| compound | space group | system | method | remark | shortest In–As bond length at peak stress among bonds present in the unstrained crystal [Å] | largest separation of initially neighbouring indium and arsenic atoms at the highest stress reached [Å] |
|---|---|---|---|---|---|---|
| InAs | F-43m | in compression along [111], other stresses relaxed | DFT (r2SCAN) | past the first instability in r2SCAN | 2.57 | 2.67 |